We ran r²SCAN+SOC on the point defect Al_Sn (9-fold site) in Y3NiSn5 [P31m, No. 157] (1/15 substitution) and found that its density of states within about 0.4 eV of the Fermi level is 0.553 states/eV per atom.
When La substituting for Sc in K2ScRuO6 [Fm-3m] (1 in 4) is calculated with AM05, the density of states within about 0.4 eV of the Fermi level is 0.424 states/eV per atom.
When the neutral point defect Va_Al in MgIrRhAl [F-43m, No. 216] (32 atoms per supercell) is calculated with HSE12s, the density of states within about 0.4 eV of the Fermi level is 0.293 states/eV per atom.
When the (110) AuSnInSe3 surface [Cmcm, No. 63] (thickness t = 11.5 Å) is calculated with r²SCAN, the ionization energy is 5.42 eV.
When the (100) surface of AuAg2In [I4/mmm] (4.1 Å film) is calculated with r²SCAN+SOC (remark: doubtful: it includes the strain energy of another functional's geometry), the surface energy is 0.85 J/m2.
When the (010) TaIr5 surface [Cmmm, No. 65] (thickness t = 5.8 Å) is calculated with HSE, the theoretical band gap is 0.00 eV.
When ZrRhSn [P-62c, No. 190] is calculated with r²SCAN-L, the density of states within about 0.4 eV of the Fermi level is 0.400 states/eV per atom.
We ran GGA-PBEsol on the point defect Sn_Ir in IrAl3 [P63/mmc, No. 194] (Sn doping level: 12.5%) and found that its density of states within about 0.4 eV of the Fermi level is 0.267 states/eV per atom.